- baddeleyite-type HfO$_{2}$, Na$_{Hf}$, charge -2, spin 1/2, about C1 symmetry, nucleus: Hf with 7 O at 2.05 to 2.23 Å, 3.16 Å from the atom with the most spin: DD-PBE0 on HSE06 geometries (remark: this charge is never the stable one) spin-up minus spin-down electron count in the atom's Voronoi cell -0.003 electrons
- quartz (SiO$_{2}$) in #154, Zn$_{Si}$, charge -1, spin 1/2, about C2 symmetry, nucleus: Si with 4 O at 1.60 to 1.61 Å, 4.1 Å from the atom with the most spin, mean of 2 alike: PBEsol on HSE06 geometries spin-up minus spin-down electron count in the atom's Voronoi cell 0.001 electrons